Simulation summary

At the r2SCAN level, As5 Pd4 Pt16 Se11 in P1, No. 1 shows a net spin moment of 0.00 μB/atom. According to r2SCAN+rVV10, Li3ScTiV3Co5Ge5 in Imm2 has a net spin moment of 0.01 μB/atom. According to r2SCAN, O12 Ta1 Tm6 in R-3, No. 148 (remark: 4f moments left out) has a net spin moment of 0.05 μB/atom. According to HSE06+D3, Br1 I1 K2 Na2 Sb2 Sn2 in R3m, No. 160 has a net spin moment of 0.00 μB/atom. At the r2SCAN level, TiSiO4 in Cmcm shows a net spin moment of 0.00 μB/atom. At the r2SCAN+rVV10 level, chalcopyrite CdSnAs$_2$ shows a net spin moment of 0.00 μB/atom. According to HSE06+D3, Si2 W1 in P6$_3$/mmc, No. 194 has a net spin moment of 0.00 μB/atom. According to r2SCAN, Be4 O7 Se1 in P6$_3$mc, No. 186 has a net spin moment of 0.00 μB/atom. According to r2SCAN, monoclinic MoO2 in P21/c has a net spin moment of 0.00 μB/atom. According to HSEsol, Sb2 Zn1 in P4$_1$2$_1$2, No. 92 has a net spin moment of 0.00 μB/atom. At the r2SCAN level, tetragonal YOCl shows a net spin moment of 0.00 μB/atom. At the r2SCAN+U level, Bi2 Co1 O5 Pd1 in P2/m, No. 10 shows a net spin moment of 0.00 μB/atom.